Calculated properties

crystal; space group; system; functional; average volume per atom [Å³/atom]
Sn2S2SeTe; P3m1; uniaxially strained by +0.5% along [1-100]; rVV10; 26.7
BiSbIn2O6; Pmn21; -; LDA; 13.3